With r2SCAN, we obtain for Cd6Be2Se5Te3 [P3m1] an electron effective mass m* of 0.12 m_0.